HSE06 gives Si35C37 [Pm, no. 6] a ρ_calc of 3.23 g cm⁻³ and a formation energy with respect to competing phases of 44 meV atom⁻¹.

r2SCAN+rVV10 gives La3NTe3 [C2/m, no. 12] a ρ_calc of 6.12 g cm⁻³, a formation energy with respect to competing phases of 32 meV atom⁻¹ and an E_coh of 5.45 eV per atom.

r²SCAN predicts that InAl2BO6 [Pnma, no. 62] has a ρ_calc of 4.91 g cm⁻³, a formation energy with respect to competing phases of 56 meV atom⁻¹ and an E_coh of 6.02 eV per atom.

r²SCAN predicts that Sr4Ti3GeO12 [P4/mnc, no. 128] has a ρ_calc of 5.39 g cm⁻³, a formation energy with respect to competing phases of 5 meV atom⁻¹ and an E_coh of 6.18 eV per atom.

r2SCAN+rVV10 predicts that CaAg2MgF6 [P2_1/c, no. 14] has a ρ_calc of 4.94 g cm⁻³, a formation energy with respect to competing phases of 44 meV atom⁻¹ and an E_coh of 4.45 eV per atom.

r2SCAN+rVV10 predicts that CaSn2As2 [R-3m, no. 166] has a ρ_calc of 5.47 g cm⁻³, a formation energy with respect to competing phases of -50 meV atom⁻¹, an E_coh of 3.68 eV per atom and a Fermi-level density of states of 0.06 per eV per atom.

r²SCAN predicts that LiNi2SbTe2 [P6_3/mmc, no. 194] has a ρ_calc of 6.92 g cm⁻³, a formation energy with respect to competing phases of 75 meV atom⁻¹, an E_coh of 3.41 eV per atom and a Fermi-level density of states of 0.37 per eV per atom.

r2SCAN+rVV10 predicts that In2S [P63/mmc] has a ρ_calc of 5.76 g cm⁻³, an E_coh of 3.14 eV per atom and a Fermi-level density of states of 0.332 per eV per atom. In the lab, In2S (phase not stated) shows a density of 5.87 g/cm³.

r2SCAN+rVV10 predicts that Se3S [C2, no. 5] has a ρ_calc of 4.25 g cm⁻³, a formation energy with respect to competing phases of 16 meV atom⁻¹ and an E_coh of 2.78 eV per atom.

r2SCAN+rVV10 predicts that Ge2TeSe [C2/m] has a ρ_calc of 5.58 g cm⁻³, a formation energy with respect to competing phases of 9 meV atom⁻¹, an E_coh of 3.48 eV per atom and a Fermi-level density of states of 0.07 per eV per atom.

r²SCAN predicts that Cs2Pd9Pt6Te30 [P-31m, no. 162] has a ρ_calc of 8.07 g cm⁻³, a formation energy with respect to competing phases of 31 meV atom⁻¹, an E_coh of 3.40 eV per atom and a Fermi-level density of states of 0.42 per eV per atom.

r2SCAN+rVV10 predicts that Sn2BiTe [R-3m, no. 166] has a ρ_calc of 7.70 g cm⁻³, a formation energy with respect to competing phases of 88 meV atom⁻¹, an E_coh of 3.05 eV per atom and a Fermi-level density of states of 0.60 per eV per atom.

r2SCAN+rVV10 gives RuPt2 [P6_3/mmc, no. 194] a ρ_calc of 18.67 g cm⁻³, a formation energy with respect to competing phases of 70 meV atom⁻¹, an E_coh of 6.27 eV per atom and a Fermi-level density of states of 1.26 per eV per atom.

r2SCAN+rVV10 gives Ba2Y2Bi3 [R-3m] a ρ_calc of 6.30 g cm⁻³, a formation energy with respect to competing phases of 141 meV atom⁻¹, an E_coh of 3.95 eV per atom and a Fermi-level density of states of 0.08 per eV per atom.

r²SCAN predicts that Hf2Hg2B3 [P-3m1] has a ρ_calc of 13.29 g cm⁻³, a formation energy with respect to competing phases of 28 meV atom⁻¹, an E_coh of 5.28 eV per atom and a Fermi-level density of states of 0.24 per eV per atom.

r2SCAN+rVV10 gives NaTa4Ni20Cu4Te4 [P4/mmm] a ρ_calc of 9.29 g cm⁻³, a formation energy with respect to competing phases of 18 meV atom⁻¹, an E_coh of 5.07 eV per atom and a Fermi-level density of states of 0.29 per eV per atom.